Task: estimate the r²SCAN+rVV10 result for Co3 Rh1 Se8 (C2/m).
Answer: formation enthalpy -0.34 eV/atom

Q: What does DFT (r2SCAN) give for Al9 La5 (R-3m)?
A: The net magnetic moment μ is 0.05 μB per atom.

Q: What does DFT (r2SCAN) give for Ba4 O10 Zr3 (I4/mmm)?
A: The B/G is 1.79, the longitudinal sound velocity v$_{L}$ is 6.28 km/s, the transverse sound velocity is 3.55 km/s, the Debye sound velocity v$_{D}$ is 3.95 km/s, the Debye temperature θ$_{D}$ is 469 K and the minimum lattice contribution to the thermal conductivity is 1.2 W m-1 K-1.

Task: estimate the DFT (r2SCAN) result for As3 Co3 Ni1 S5 (R3).
Answer: occupation n_3d per Ni atom 8.7, normalized first moment of the occupied Ni 3d projected density of states about E$_{F}$ -2.87 eV, occupation n_3d per Co atom 7.8, normalized first moment of the occupied Co 3d projected density of states about E$_{F}$ -2.19 eV, occupation n_4s per As atom 1.7 and normalized first moment of the occupied As 4s projected density of states about E$_{F}$ -11.25 eV

Task: estimate the DFT (r2SCAN) result for Ir1 Mg4 Sn1 (P-1).
Answer: Ir 5d partial density of states at the Fermi level per eV per Ir atom 0.69, Sn 5s partial density of states at the Fermi level per eV per Sn atom 0.033 and Sn 5p partial density of states at the Fermi level per eV per Sn atom 0.40

Q: What does DFT (r2SCAN) give for La2IrCu2 (C2/m)?
A: The La 5d partial density of states at the Fermi level per eV per La atom is 0.94, the La 4f partial density of states at the Fermi level per eV per La atom is 0.073, the Ir 5d partial density of states at the Fermi level per eV per Ir atom is 0.34 and the Cu 3d partial density of states at the Fermi level per eV per Cu atom is 0.10.

Task: estimate the DFT (r2SCAN) result for La1 P2 Pd2 (I4/mmm).
Answer: average interband ε₂ between 800 and 2500 nm 17

Q: What does DFT (r2SCAN) give for the 121Sb nuclear gamma resonance (NGR) spectrum of Ni9 Sb1 Zn2 (P4/mmm)?
A: The Sb IS vs. InSb is 2.83 mm/s, the Mössbauer quadrupole coupling of antimony is -1.78 mm/s, the principal component of the electric field gradient at the antimony site is 4.06 ×10²¹ V/m² and the electric field gradient asymmetry η at the antimony nucleus is 0.00.

Task: estimate the DFT (r2SCAN) result for As1 Co1 Nb1 (Pnma).
Answer: net magnetic moment μ 0.27 μB per atom

Task: estimate the DFT (r2SCAN) result for Ba3 La1 O12 Ta3 (R3m).
Answer: electron density-of-states effective mass 5.9 mₑ, effective DOS N$_{c}$ (T = 300 K) 3.6e+20 per cm³, spacing of the two lowest CBs 0.00 eV, hole effective mass 4.5 mₑ, hole density-of-states effective mass 7.0 mₑ and effective density of states at the valence band edge at 300 K 4.7e+20 per cm³

Q: What does hybrid DFT (HSE06) give for Ce1 Cu1 Se4 Sr1 (P2$_{1}$/m)?
A: The largest absolute integrated magnetization in any Ce atomic sphere is 0.89 Bohr magnetons.

Task: estimate the r²SCAN+rVV10 result for F6 Sn1 Ti1 (P2/c).
Answer: formation enthalpy -3.21 eV/atom

Task: estimate the r²SCAN+U+rVV10 result for C10H28Co2N2O18 (P-1).
Answer: energy above the ground-state hull 164 meV atom⁻¹ and mass density 2.04 g/cm³

Q: What does r²SCAN+rVV10 give for Ag1 Rb1 Te1 (P6$_{3}$/mmc)?
A: The formation enthalpy is -0.75 eV/atom.

Q: What does DFT (r2SCAN) give for Mg2Pt2In (P4/mbm)?
A: The principal component of the electric field gradient at the magnesium site is -1.34 ×10²¹ V/m², the electric field gradient asymmetry η at the magnesium nucleus is 1, the magnitude of the Mg quadrupole coupling constant is 6.46 MHz, the highest ν$_{NQR}$(Mg) is 1.71 MHz, the principal component of the electric field gradient at the indium site is 14.7 ×10²¹ V/m² and the electric field gradient asymmetry η at the indium nucleus is 0.00.

Q: What does DFT (r2SCAN) give for MgIrPdZn (Pmmm)?
A: The ε$_{2}$^inter(3 eV) is 10 and the ε$_{2}$^inter(5 eV) is 5.2.

Task: estimate the r²SCAN+U result for Cl12 Np2 Tl5 (P1).
Answer: V/N 35.7 Å³/atom

Q: What does DFT (r2SCAN) give for Ba3 Mg2 Zn4 (C2/m) (remark: metallic, and in good metals electrons carry most of the heat)?
A: The B/G is 2.95, the longitudinal sound velocity v$_{L}$ is 2.88 km/s, the transverse sound velocity is 1.39 km/s, the Debye sound velocity v$_{D}$ is 1.56 km/s, the Debye temperature θ$_{D}$ is 149 K and the minimum lattice contribution to the thermal conductivity is 0.32 W m-1 K-1.

Task: estimate the DFT (r2SCAN) result for CoRhIO6 (P-31c).
Answer: CBM effective mass 0.78 mₑ

Q: What does DFT (r2SCAN) give for Y2Pd3Zn (P63/mmc)?
A: The magnitude of the Zn quadrupole coupling constant is 11.5 MHz and the highest ν$_{NQR}$(Zn) is 3.46 MHz.

Task: estimate the DFT (r2SCAN) result for HfMn2Al5 (I4/mmm).
Answer: Re(ε) at 633 nm 3.4 and ε″(633 nm) 26

Task: estimate the DFT (r2SCAN) result for Ba1 Co2 S3 (Cmcm).
Answer: average Bader volume of Ba 27.7 Å³, average Bader volume of Co 11.8 Å³ and average Bader volume of S 27.1 Å³

Q: What does DFT (r2SCAN) give for Ge2 La1 Mg1 Ru2 (P4mm)?
A: The formation enthalpy is -0.58 eV/atom.

Task: estimate the DFT (r2SCAN) result for Al3 Ga1 Ti4 (Pmmm).
Answer: logarithmic derivative of the magnetic moment with respect to volume 7.84 and bulk modulus under hydrostatic loading 119 GPa